- Th3As4 in I-43d, carriers: electrons: a model fitted to full electron-phonon transport (PBEsol, on bands fitted to HSE06's, with spin-orbit coupling) n-type PF_max 26 μW/(cm K²)
- Al<sub>4</sub>Si<sub>3</sub>O<sub>12</sub> in I-43d: HSE06 formation energy per atom -2.74 eV per atom
- V2W2O11 in C2/m: r2SCAN+U G 59 GPa, elastic modulus 151 GPa
- GaAs3 in R3m: r2SCAN+rVV10 bulk modulus B<sub>0</sub> 45 GPa
- K<sub>10</sub>Sn(PO<sub>4</sub>)<sub>4</sub> in P1: r2SCAN+rVV10 bulk modulus B<sub>0</sub> 28 GPa
- AgMgF<sub>5</sub> in C2/c: r²SCAN formation energy per atom -2.29 eV per atom
- KTlSe in R3m: DD-r2SCANH with spin-orbit coupling energy by which the lowest direct gap exceeds the band gap with the DD-r2SCANH functional 0.19 eV
- ZrTaN in P4/nmm: the bands' velocities (r2SCAN, with PBEsol's spin-orbit correction) r2SCAN plasma frequency 5.08 eV